PV₂ (space group Pnma), (210)-oriented surface, P termination above V; DFT (r2SCAN); surface formation energy: 1.87 J/m²
Bi2SiO5 (space group Cmc21), interstitial H; DD-RSH-CAM; trap level Et − Ev (+/−): 4.27 eV; trap depth Ec − Et (+/−): 0.66 eV